compound; symmetry; case; method; remark; result
sodium ferrite (NaFeO2); Pmmn, No. 59; (100)-oriented surface; r2SCAN+U+rVV10; -; surface energy 0.7 J/m²
Lu2OF4; Pmc21; -; an estimate of Ce³⁺'s light (r2SCAN+U ΔSCF and a learned potential's force constants); -; "estimated Stokes shift of Ce³⁺ 0.22 eV; estimated width of each of Ce³⁺'s two emission bands at 300 K 191 meV"
CsLaIr4Ge2Si2; P4/mmm, No. 123; -; PBEsol; -; theoretical band gap 0.0 eV
intermetallic Cu2Ga; R3m, No. 160; -; r²SCAN; -; volume 13 Å³ per atom
Cd2Zn2PSe2I; Pc, No. 7; start: r²SCAN; GW (G₀W₀@r2SCAN); -; theoretical band gap 2.4 eV
lithium thorium zirconium telluride Li8Th3ZrTe12; C2, No. 5; -; r²SCAN; -; bulk modulus 28 GPa
plumbous bromide (PbBr2); P-3m1, No. 164; -; r2SCAN+rVV10; -; bulk modulus 16 GPa
intermetallic BaBi3; Pm-3m, No. 221; H interstitial; r²SCAN; in a cell of 8 atoms; "binding energy of one added H atom -0.68 eV; volume that one added H atom takes up 9.0 Å³"